- WNiRh2 (space group I4/mmm): r²SCAN σ_abs/V for a small spherical nanoparticle in water at λ = 400–700 nm 6.6 μm²/μm³, σ_abs/V for a small spherical nanoparticle in water at λ = 700–1350 nm 3.7 μm²/μm³
- Nb3PSe3 (space group #176): r²SCAN σ_abs/V for a small spherical nanoparticle in water at λ = 400–700 nm 18 μm²/μm³, σ_abs/V for a small spherical nanoparticle in water at λ = 700–1350 nm 5.6 μm²/μm³
- Y6GeTe2Se3 (space group #12): r²SCAN+rVV10 σ_abs/V for a small spherical nanoparticle in water at λ = 400–700 nm 18 μm²/μm³, σ_abs/V for a small spherical nanoparticle in water at λ = 700–1350 nm 19 μm²/μm³
- RhGe (rhodium germanide) (space group #62): r²SCAN σ_abs/V for a small spherical nanoparticle in water at λ = 400–700 nm 12 μm²/μm³, σ_abs/V for a small spherical nanoparticle in water at λ = 700–1350 nm 4.9 μm²/μm³
- Ba2CuSbO6 (space group #139): r²SCAN σ_abs/V for a small spherical nanoparticle in water at λ = 400–700 nm 22 μm²/μm³, σ_abs/V for a small spherical nanoparticle in water at λ = 700–1350 nm 7.0 μm²/μm³
- Ta5Nb4In2 (space group #12): r²SCAN σ_abs/V for a small spherical nanoparticle in water at λ = 400–700 nm 14 μm²/μm³, σ_abs/V for a small spherical nanoparticle in water at λ = 700–1350 nm 4.6 μm²/μm³
- LaPdIn5 (space group P4/mmm): r²SCAN σ_abs/V for a small spherical nanoparticle in water at λ = 400–700 nm 16 μm²/μm³, σ_abs/V for a small spherical nanoparticle in water at λ = 700–1350 nm 4.2 μm²/μm³
- La5Ga2Ge5 (space group #12): r²SCAN σ_abs/V for a small spherical nanoparticle in water at λ = 400–700 nm 15 μm²/μm³, σ_abs/V for a small spherical nanoparticle in water at λ = 700–1350 nm 5.0 μm²/μm³
- Y2Sc2BCl5 (space group #12): r²SCAN σ_abs/V for a small spherical nanoparticle in water at λ = 400–700 nm 20 μm²/μm³, σ_abs/V for a small spherical nanoparticle in water at λ = 700–1350 nm 9.6 μm²/μm³
- Ca5Ag5Zn2 (space group #12): r²SCAN σ_abs/V for a small spherical nanoparticle in water at λ = 400–700 nm 34 μm²/μm³, σ_abs/V for a small spherical nanoparticle in water at λ = 700–1350 nm 4.3 μm²/μm³
- MgAu5 (space group #12): r²SCAN σ_abs/V for a small spherical nanoparticle in water at λ = 400–700 nm 29 μm²/μm³, σ_abs/V for a small spherical nanoparticle in water at λ = 700–1350 nm 1.9 μm²/μm³
- Ta5Nb5Mo2 (space group #12): r²SCAN σ_abs/V for a small spherical nanoparticle in water at λ = 400–700 nm 13 μm²/μm³, σ_abs/V for a small spherical nanoparticle in water at λ = 700–1350 nm 4.8 μm²/μm³